{"formula": "IrO2/Ga2AsP (001) stack", "xc": "r2SCAN with HSE06 band edges", "remark": "this method failed a lab check: a barrier's change between two contacts on one III–V crystal; this method failed a lab check: a barrier's change between two nitrides or other such compounds on Si or Ge", "electron barrier [eV]": 1.23, "hole barrier [eV]": 0.58}
{"formula": "HfRh3/InAlAs2 (110) stack", "xc": "r2SCAN with HSE06 band edges", "remark": "this method failed its lab check", "electron barrier [eV]": 0.51, "hole barrier [eV]": 0.85}
{"formula": "Gd3Si5/Si (001) stack, with Cl segregated at the interface", "xc": "r2SCAN with HSE06 band edges", "remark": "this method failed its lab check; 4f levels left out", "electron barrier [eV]": 0.52, "hole barrier [eV]": 0.60}
{"formula": "Nb(110) on HfO2(111) (baddeleyite structure)", "xc": "r2SCAN+rVV10 with HSE06 band edges", "electron barrier [eV]": 1.47}
{"formula": "film of amorphous ZnO0.73N0.18 on 4H-SiC", "xc": "r2SCAN with hybrid band edges", "remark": "a learned potential made the glass; this method failed a lab check: barrier for electrons", "electron barrier [eV]": -2.315}
{"formula": "LaPt2 on GaN(0001)", "xc": "r2SCAN with HSE06 band edges", "remark": "this method failed its lab check", "electron barrier [eV]": 1.10, "hole barrier [eV]": 2.05}
{"formula": "ZrNi3/α-Ga2O3 (0001) stack", "xc": "r2SCAN with HSE06 band edges", "remark": "this method failed its lab check", "electron barrier [eV]": 0.06, "hole barrier [eV]": 4.56}
{"formula": "trigonal PtSe2 (0001)/orthorhombic AgCu2PS4 (010) contact", "xc": "r2SCAN+rVV10 with HSE06 band edges", "remark": "this method failed a lab check: a barrier's change between two metals on one substrate", "electron barrier [eV]": 1.71, "hole barrier [eV]": 0.79}
{"formula": "Pt3Sn (111)–wurtzite-type GaN (11−20) interface", "xc": "r2SCAN+rVV10 with HSE06 band edges", "electron barrier [eV]": 1.58}
{"formula": "P63/mmc Cr2AlC(0001) on Pnma YScO3(110)", "xc": "r2SCAN+rVV10 with HSE06 band edges", "remark": "this method failed a lab check: a barrier's change between two metals on one substrate", "electron barrier [eV]": 2.59, "hole barrier [eV]": 3.71}
{"formula": "VNi3/AlN (0001) stack", "xc": "r2SCAN with HSE06 band edges", "remark": "this method failed its lab check", "electron barrier [eV]": 2.93, "hole barrier [eV]": 2.68}
{"formula": "VSi2/Si (001) stack, with Sb segregated at the interface", "xc": "r2SCAN with HSE06 band edges", "remark": "this method failed its lab check", "electron barrier [eV]": 0.54, "hole barrier [eV]": 0.58}
{"formula": "TiCo2Ga/ZnO (10-10) stack", "xc": "r2SCAN with HSE06 band edges", "remark": "this method failed its lab check", "electron barrier [eV]": -0.17, "hole barrier [eV]": 2.67}
{"formula": "cubic HoS (100)/monoclinic Ga2O3 (100) contact", "xc": "r2SCAN+rVV10 with HSE06 band edges", "remark": "this method failed a lab check: a barrier's change between two metals on one substrate; 4f levels left out", "electron barrier [eV]": -0.24, "hole barrier [eV]": 4.40}
{"formula": "YCu5 on Si(111)", "xc": "r2SCAN with HSE06 band edges", "remark": "this method failed its lab check", "electron barrier [eV]": 0.45, "hole barrier [eV]": 0.67}
{"formula": "TaMoN/Cd2SeTe (110) stack", "xc": "r2SCAN with HSE06 band edges", "remark": "this method failed its lab check", "electron barrier [eV]": -0.02, "hole barrier [eV]": 1.12}